PET-OMat-S (machine-learned potential) predicts that manganese on the iridium site in SrRu<sub>2</sub>IrGa<sub>4</sub> [R-3m] (1 of 4 replaced) has a ΔE<sub>sub</sub> of 0.42 eV. LDA gives Mn2AgAl3 [P4/mmm] a N(E) within ~0.4 eV of E<sub>F</sub> of 0.471 states/eV per atom, a spin polarisation near the Fermi level of -23.34 % and a largest on-site spin moment of 2.593 μB. TASK gives Cd4SSeTe2 [Amm2] a calculated widest DOS gap near the Fermi level E<sub>F</sub> of 1.748 eV and a calculated HOMO-LUMO gap of 1.748 eV. GGA-PBEsol predicts that a neutral titanium-site vacancy (site 2 of 3) in Ti<sub>4</sub>Ni<sub>2</sub>P<sub>3</sub> [Amm2] (36-atom cell, chemical potentials of the pure elements) has an E<sub>f</sub> of 2.25 eV. GGA-PBEsol predicts that the CuIrS<sub>2</sub>(100) surface [P2/m] (thickness t = 17.7 Å) has a specific surface energy of 0.95 J/m2. vdW-DF2 gives the Sr<sub>2</sub>Mg<sub>6</sub>Sn<sub>3</sub>(10-10) surface [P-62m] (thickness t = 7.5 Å) (remark: doubtful: it includes the strain energy of another functional's geometry) a specific surface energy of 0.55 J/m2. HSE gives the TiAl<sub>3</sub>N<sub>4</sub>(100) surface [I4/mmm] (thickness t = 4.1 Å) (remark: doubtful) a work function of 2.09 eV. HSE12 predicts that the Zr<sub>3</sub>CoGe<sub>2</sub>(001) surface [Pnma] (thickness t = 10.4 Å) has a work function of 4.13 eV.